First-principles data

compound  symmetry  case  method  result  experiment
AgHgSI  P212121  -  r2SCAN+rVV10, averaged at 300 K  avg. mh* 1.85 m_e  -
zirconium(III) chloride  P63/mcm  wavelength: 633, thickness: 10  r2SCAN, from the optical spectrum  plasma frequency of the Drude term 2.75 eV  -
NaBaBi  Pnma  -  HSE06+D3  calculated direct band gap 1.07 eV; ρ_calc 6.07 g/cc; energy above the convex hull of competing phases -90 meV atom⁻¹  -
NaBaH3  R-3c  -  r2SCAN meta-GGA  ρ_calc 3.43 g/cc; energy above the convex hull of competing phases 24 meV atom⁻¹; energy of cohesion 2.50 eV per atom  -
scandium monohydride  P-3m1  -  DFT (PBEsol)  ρph(300 K) along the most conductive axis 22.02 μΩ-cm; ratio of the largest to the smallest principal resistivity 3.87; phonon-limited electrical resistivity at 77 K from the Ziman formula 4.19 μΩ-cm; temperature coefficient of the phonon-limited resistivity at 300 K 0.39 % per K; electron mean free time in the Drude model at 300 K 16.7 fs; plasma frequency (PBEsol) 3.17 eV  -
Na2ZrO3  C2/m  -  r2SCAN+rVV10  lowest optical phonon frequency 119 cm⁻¹; ω_max(Γ) with LO–TO splitting 650 cm⁻¹; vibrational frequency of sodium moving in phase with its own copies 231 cm⁻¹  -
SiB3N3H4  C2  -  r2SCAN+rVV10  V/N 11 Å^3/atom  -
Zr2AlC MAX phase  P63/mmc  -  r2SCAN meta-GGA  ρ_calc 5.29 g/cc; energy above the convex hull of competing phases 47 meV atom⁻¹; energy of cohesion 6.39 eV per atom; density of states at the Fermi level 0.29 per eV per atom  density 5.3 g/cm³ (theoretical density from lattice parameters)
Cs4CdC16  P-3m1  -  DFT (PBEsol)  ρ_calc 3.00 g/cc; density of states at the Fermi level 0.42 per eV per atom  -
PdAu2  Immm  -  anisotropic Eliashberg theory in r2SCAN  anisotropic Eliashberg Tc (r2SCAN) 0.0 K  -
BaPt4Ge12  Im-3  -  DFT (PBE)  formation energy per atom -0.4 eV per atom  -
pyrite-type zinc disulfide  -  -  r2SCAN meta-GGA  static k value 16  -
AcSbTe  P4/nmm  wavelength: 633, thickness: 10  r2SCAN+rVV10  smallest eigenvalue of the plasma frequency tensor 0.91 eV; R(633 nm) 36 %; plasmonic quality factor −ε1/ε2 at 633 nm 0.00; L* 54; CIELAB a* 19; b* color value (+ yellow, − blue) -7  -
KAuZn  P4/nmm  -  phonons alone in PBEsol, at 300 K  electronic mean free path ℓ at T = 300 K 8.1 nm  -
CaCuGa  Pnma  -  r2SCAN meta-GGA  solar absorptance αs (flat surface) 37 %; plasmonic quality factor −ε1/ε2 at 250 nm 0.29; R(250 nm) 40 %; luminous transmittance in daylight (10 nm film) 26 %; reflectance contrast between polarisations at 250 nm 6 points; ratio of the two largest principal plasma energies (smaller/larger) 0.96  -
CuAg3Al9  I4mm  -  r2SCAN+rVV10  net spin moment 0.0 μ_B/atom  -
NaBaNiGe  Cmcm  -  r2SCAN meta-GGA  net spin moment 0.0 μ_B/atom  -
Rb3Tl2Cl5  P4/mmm  -  r2SCAN meta-GGA  optical dielectric constant calculated with r2SCAN 3.39  -
KNaAu2H6  P4/nmm  -  HSE06 hybrid DFT  calculated band-gap energy 1.6 eV  -
NaGeBr3  Cc  -  r2SCAN+rVV10  net spin moment 0.0 μ_B/atom  -
Nb3Pt4Sn4  Pmm2  -  r2SCAN meta-GGA  ρ_calc 10.53 g/cc; energy of cohesion 5.54 eV per atom; density of states at the Fermi level 0.39 per eV per atom  -
K3F2  P-3m1  -  r2SCAN+rVV10  energy width of the hyperbolic regime 1.78 eV; metric chroma (C*) 30; L* 69; CIELAB a* 24; b* color value (+ yellow, − blue) 19; smallest eigenvalue of the plasma frequency tensor 0.06 eV  -
BaAu4Cd2  Pnnm  -  PBEsol, quasi-harmonic to first order  αL (directional mean, 300 K, PBEsol) 17.3 10⁻⁶/K; average linear thermal expansion coefficient from 300 to 1000 K calculated with PBEsol 17.6 10⁻⁶/K; mode-averaged Grüneisen parameter at 300 K calculated with the PBEsol functional 2.33; (∂P/∂T)_V at 300 K from PBEsol 4.35 MPa/K  -
Cs2SrV2O7  R-3m  -  HSE06 hybrid DFT  calculated band-gap energy 5.1 eV  -